Calculated properties

According to DFT-PBE, violarite (FeNi₂S₄) has an electronic density of states near the Fermi level (within about 0.4 eV) of 0.546 states/eV per atom.

According to DFT-PBE, NbZr3O8 in R-3m (at 2.5 GPa) (remark: doubtful: the average over energy may be far from the value at the Fermi level itself, and can even change the other way) has an electronic density of states near the Fermi level (within about 0.4 eV) of 0.318 states/eV per atom.

At the DFT-PBEsol level, Ta3NbS10 in Pmm2 shows an electronic density of states near the Fermi level (within about 0.4 eV) of 0.365 states/eV per atom.

According to DFT (r2SCAN), ZrTi3Si8 in Amm2 (-1.5% uniaxial strain along [100]) (remark: doubtful: the average over energy may be far from the value at the Fermi level itself, and can even change the other way) has an electronic density of states near the Fermi level (within about 0.4 eV) of 0.271 states/eV per atom.

According to DFT-PBE, FeNiSn₂ in P6/mmm, hexagonal has an electronic density of states near the Fermi level (within about 0.4 eV) of 0.715 states/eV per atom, a spin polarization around the Fermi energy of -17.75 % and a maximum atom-resolved spin moment of 1.844 μ_B.

At the DFT (LDA) level, Co₄PtSi₁₀ in C2/m, monoclinic shows an electronic density of states near the Fermi level (within about 0.4 eV) of 0.313 states/eV per atom.

At the DFT-PBEsol level, ordered CoNiGe₀.₇₅Si₁.₂₅ in Pm, monoclinic shows an electronic density of states near the Fermi level (within about 0.4 eV) of 0.384 states/eV per atom.

At the DFT-PBEsol level, Na2NiCl4 in I41/amd (remark: doubtful: the average over energy may be far from the value at the Fermi level itself, and can even change the other way) shows an electronic density of states near the Fermi level (within about 0.4 eV) of 0.536 states/eV per atom.

According to RPBE, Ta₅NbN₆ in Cm, monoclinic has an electronic density of states near the Fermi level (within about 0.4 eV) of 0.113 states/eV per atom.

According to DFT (LDA), Li₄Ru₃NiO₈ in R-3m, rhombohedral has an electronic density of states near the Fermi level (within about 0.4 eV) of 0.559 states/eV per atom, a spin polarization around the Fermi energy of -29.18 % and a maximum atom-resolved spin moment of 1.473 μ_B.

At the PBEsol+D3(BJ) level, Ga₂NSb in Pm, monoclinic shows an electronic density of states near the Fermi level (within about 0.4 eV) of 0.242 states/eV per atom.

According to DFT-PBEsol, NbAsP in Cm (-1.5% uniaxial strain along [010]) has an electronic density of states near the Fermi level (within about 0.4 eV) of 0.157 states/eV per atom, an E_strain of 2.744 meV per atom and a uniaxial stress σ (positive in tension) of -3.271 GPa.

At the DFT-PBEsol level, WReO₆ in P4cc, tetragonal (under 2.5 GPa) (remark: doubtful) shows an electronic density of states near the Fermi level (within about 0.4 eV) of 0.162 states/eV per atom.

At the revPBE level, TaSi7C8 in P3m1 shows an electronic density of states near the Fermi level (within about 0.4 eV) of 0.164 states/eV per atom.

According to DFT-PBEsol, HfNbO₄ in R-3m, rhombohedral has an electronic density of states near the Fermi level (within about 0.4 eV) of 0.242 states/eV per atom.

According to rSCAN, InLiO in P4/mmm, tetragonal has an electronic density of states near the Fermi level (within about 0.4 eV) of 0.130 states/eV per atom.

At the RPBE level, Ti₇TaSiC₃ in Cm, monoclinic ([001]–[010] shear strain: +4.5%) shows an electronic density of states near the Fermi level (within about 0.4 eV) of 0.714 states/eV per atom.

At the DFT-PBEsol level, Cu₂FeSnSe₄ in Fmm2, orthorhombic (ε_biax = -2.4% in the (100) plane, all other strains zero) shows an electronic density of states near the Fermi level (within about 0.4 eV) of 0.402 states/eV per atom and a maximum atom-resolved spin moment of 2.966 μ_B.

According to DFT (r2SCAN), Co₃Pt₂Si₁₀ in I4/mmm, tetragonal (at the lattice parameters of Co₃Ni₂Si₁₀) has an electronic density of states near the Fermi level (within about 0.4 eV) of 0.186 states/eV per atom.

According to optB88-vdW, ordered TiSi₀.₆₂₅Ge₀.₃₇₅ in C2/m, monoclinic (remark: doubtful: the average over energy may be far from the value at the Fermi level itself, and can even change the other way) has an electronic density of states near the Fermi level (within about 0.4 eV) of 0.586 states/eV per atom.

At the DFT-PBEsol level, TaNbCN in P3m1, trigonal shows an electronic density of states near the Fermi level (within about 0.4 eV) of 0.488 states/eV per atom.

At the RPBE level, Nb4C3Hf in P63/mmc (-1.5% biaxial strain in the (0001) plane) shows an electronic density of states near the Fermi level (within about 0.4 eV) of 0.531 states/eV per atom.

According to PBE+D3(BJ), NbW3S8 in Pmm2 (-2.4% uniaxial strain along [001]) has an electronic density of states near the Fermi level (within about 0.4 eV) of 0.234 states/eV per atom, an E_strain of 7.542 meV per atom and a uniaxial stress σ (positive in tension) of -5.642 GPa.

At the DFT-PBEsol level, VCoSi in Pnma, orthorhombic shows an electronic density of states near the Fermi level (within about 0.4 eV) of 0.788 states/eV per atom.